Relaxed structures from a DFT study of a free-standing 0.45 nm diameter [0001] nanowire of Al3Ir (P63/mmc); 8 atoms per repeat

They can include metastable forms, forms that only their symmetry keeps from distorting, and reference structures, such as a clean host or a free molecule. Many lattices were held, and may come from another functional.

A wire (6 Al and 2 Ir atoms), relaxed in PBEsol:
8
Lattice="7.7377 0 0 0 14.2 0 0 -7.1 12.2976" pbc="T F F"
Al 2.443 3.944 4.385
Al 5.315 4.877 4.921
Al 7.174 2.275 6.011
Al 4.452 2.176 6.174
Ir 1.958 2.542 6.15
Ir 5.803 4.055 7.019
Al 0.586 4.31 7.181
Al 3.309 4.221 7.349

A wire (6 Al and 2 Ir atoms), relaxed in PBEsol:
8
Lattice="7.7377 0 0 0 14.2 0 0 -7.1 12.2976" pbc="T F F"
Al 1.935 3.946 4.409
Al 5.803 4.859 4.936
Al 4.456 2.233 6.057
Al 7.15 2.233 6.057
Ir 1.934 2.497 6.172
Ir 5.803 4.057 7.072
Al 0.588 4.288 7.244
Al 3.281 4.288 7.244

A wire (6 Al and 2 Ir atoms, spin-polarized), relaxed in r2SCAN:
8
Lattice="7.7377 0 0 0 14.2 0 0 -7.1 12.2976" pbc="T F F"
Al 2.193 3.844 4.354
Al 5.552 4.948 4.988
Al 7.15 2.281 6.039
Al 4.479 2.23 6.118
Ir 1.952 2.473 6.151
Ir 5.813 4.092 7.078
Al 0.618 4.287 7.191
Al 3.286 4.244 7.27
